- V2TiBaO8(10-10) surface (P-3m1), d_slab = 4.8 Å: vdW-DF3-opt1 ionization potential (IP) 4.32 eV
- Bi2Pd5Sr(001) surface (Immm), d_slab = 17.2 Å: r2SCAN mean nearest-neighbor separation 2.758 Å, extent of the slab's atomic coordinates along the surface normal 16.80 Å, shortest nearest-neighbor distance 2.673 Å